Simulation summary

r2SCAN run on C at the Si site near the interface of nitrided SiO2 over 4H-SiC(11-20), on the 4H-SiC side, 3.7 Å from interface 1, site with 4 C nearest neighbors (remark: one site in one model; the same calculation in HSE06 missed its lab check) finished: effective correlation energy U (charge 0) = 2.69 eV, effective correlation energy U (charge -1) = 0.41 eV
r2SCAN+rVV10 run on interstitial hydrogen near the interface between amorphous SiO2 and monolayer MoS2, interface 1, 0.4 Å deep in monolayer MoS2, binds 1 O when in charge state +1 and 1 S when in charge state -1 (remark: one site in one model; includes a wider rearrangement of the stack; its depth differs with its charge; the same calculation in HSE06 missed its lab check) finished: effective correlation energy U (charge 0) = 0.04 eV